formula & symmetry & functional & result \\
\hline
gudmundite (FeSbS) & - & GGA-PBE & net magnetic moment 0.0 μB/atom \\
Ba5Tl2Pb intermetallic & I4/mcm, #140 & r2SCAN+rVV10 & largest atomic moment 0.09 μB; magnetisation 0.06 T; size of the spin polarisation at Fermi level 12 %; lead of parallel spins over the best other order 9.7 meV per magnetic atom \\
InAsF6 & R-3, #148 & r2SCAN+rVV10 & shear modulus 8 GPa; Young's modulus 23 GPa \\
CaAuP & P63/mmc & GGA-PBEsol & net magnetic moment 0.0 μB/atom \\